DFT results

Calculations on Mn1 Pd2 Pt2 Zn3 (Pmmm) with PBEsol+DMFT yield a largest long-lived d-shell local moment in the paramagnetic state of 3.995 μ_B and a maximum instantaneous local moment of a d shell of 4.079 μ_B.

Calculations on the point defect In(Ga) in Cu2 Ga1 Mn1 (P4/mmm) (sublattice concentration 1/8) with PBEsol+DMFT yield a largest long-lived d-shell local moment in the paramagnetic state of 3.103 μ_B and a maximum instantaneous local moment of a d shell of 3.332 μ_B.

Calculations on MoCo2Al (Fm-3m) with PBEsol+DMFT yield a largest long-lived d-shell local moment in the paramagnetic state of 0.674 μ_B and a maximum instantaneous local moment of a d shell of 1.772 μ_B.

Calculations on Fe2 Pd7 (001) (Fmmm) (11.6 Å thick) with PBEsol+DMFT yield a largest long-lived d-shell local moment in the paramagnetic state of 3.125 μ_B and a maximum instantaneous local moment of a d shell of 3.208 μ_B.